DFT results

K3SrPd (P-3m1, #164) by r2SCAN+rVV10 → density 1.85 g/cm³, cohesive energy 2.00 eV/atom, states at Fermi level 0.636 per eV per atom
KAlF4 (Cmcm) by r²SCAN → electronic permittivity 1.88, lowest optical vibration at Γ 77 cm⁻¹, highest vibration at Γ, with the longitudinal shift 788 cm⁻¹